First-principles data

Compound, System, Functional, Remark, Result
an isolated pair of neutral Tc and I atoms, "lowest electronic state found, positive if the I end is positive", scalar-relativistic r2SCAN, -, electric dipole moment at an internuclear distance of 2.4 Å -0.30 D
gaseous TaI5, name: tantalum pentaiodide, ωB97M-V without VV10//ωB97X-D3(BJ), -, μ 0.02 D
gaseous Ir(SiCl2F)F5, -, ωB97X-D3(BJ), "a species has a lower, rearranged form", dipole moment μ 3.45 D
gaseous PHBr, name: bromohydridophosphorus, ωB97M-V without VV10//ωB97X-D3(BJ), -, μ 0.90 D
an isolated pair of neutral Al and Pt atoms, "lowest electronic state found, positive if the Pt end is positive", scalar-relativistic r2SCAN, -, electric dipole moment at an internuclear distance of 0.6 Å 0.80 D; electric dipole moment at an internuclear distance of 0.7 Å 0.89 D; electric dipole moment at an internuclear distance of 0.8 Å 1.76 D; electric dipole moment at an internuclear distance of 0.9 Å 2.47 D; electric dipole moment at an internuclear distance of 1 Å 3.14 D; electric dipole moment at an internuclear distance of 1.1 Å -0.08 D
gaseous Sn(NH2), name: amidotin, ωB97M-V without VV10//ωB97X-D3(BJ), -, μ 0.64 D
two-atom system of uncharged Ge and Sn in free space, "lowest electronic state located, positive if the negative end points away from Sn", scalar-relativistic r2SCAN, -, electric dipole moment at an internuclear distance of 2.2 Å 0.65 D
gaseous AsMe2(NiPr2), -, PBE0-D3(BJ), -, "electric dipole moment 0.94 D; orbital energy of the HOMO -5.83 eV; calculated HOMO–LUMO gap 5.63 eV; zero-point vibrational energy 705.9 kJ mol⁻¹; standard molar entropy at 298 K 500 J/(mol K); strongest infrared absorption peak, harmonic wavenumber 3119 cm-1"
gaseous HfCl4(NHMe2), name: tetrachloro(dimethylamine)hafnium, ωB97M-V without VV10//ωB97X-D3(BJ), -, μ 6.04 D
gaseous LuH, name: lutetium monohydride, ωB97M-V without VV10//ωB97X-D3(BJ), -, μ 1.83 D
gaseous TeMe(NEtMe), -, PBE0-D3(BJ), -, "electric dipole moment 1.52 D; orbital energy of the HOMO -5.81 eV; calculated HOMO–LUMO gap 5.14 eV; zero-point vibrational energy 384.8 kJ mol⁻¹; standard molar entropy at 298 K 403 J/(mol K); strongest infrared absorption peak, harmonic wavenumber 2966 cm-1"
gaseous FeCp2, name: bis(cyclopentadienyl)iron, ωB97M-V without VV10//ωB97X-D3(BJ), -, μ 0.00 D; electronic contribution to the mean static polarizability 18.0 Å^3